{"formula": "OsRu2W", "sg": "#59", "xc": "r2SCAN", "density [g/cm³]": 16.85, "energy above competing phases [meV/atom]": 16, "cohesive energy [eV/atom]": 7.21, "states at Fermi level [per eV per atom]": 0.94}
{"formula": "Al16PdPb7Se16S16", "sg": "#5", "xc": "HSEsol", "density [g/cm³]": 4.67}
{"formula": "Y2Ca2O5", "sg": "#186", "xc": "r2SCAN+rVV10", "density [g/cm³]": 4.50, "energy above competing phases [meV/atom]": 117, "cohesive energy [eV/atom]": 6.56}
{"formula": "PtAlO4", "sg": "Cmmm", "xc": "r2SCAN", "density [g/cm³]": 8.00, "energy above competing phases [meV/atom]": 39, "cohesive energy [eV/atom]": 5.09, "states at Fermi level [per eV per atom]": 0.41}
{"formula": "Pd4SrBaSi4", "sg": "#123", "xc": "r2SCAN", "density [g/cm³]": 6.35, "energy above competing phases [meV/atom]": 50, "cohesive energy [eV/atom]": 4.61, "states at Fermi level [per eV per atom]": 0.56}
{"formula": "K3BaC4N5O3", "sg": "#1", "xc": "r2SCAN", "density [g/cm³]": 2.67, "energy above competing phases [meV/atom]": 72, "cohesive energy [eV/atom]": 5.23}
{"formula": "Pd5Ni3Sc16", "sg": "#160", "xc": "r2SCAN", "density [g/cm³]": 5.08, "energy above competing phases [meV/atom]": -1, "cohesive energy [eV/atom]": 4.66, "states at Fermi level [per eV per atom]": 0.88}
{"formula": "ReBa2RbO6", "sg": "#14", "xc": "r2SCAN", "density [g/cm³]": 6.41, "cohesive energy [eV/atom]": 5.40}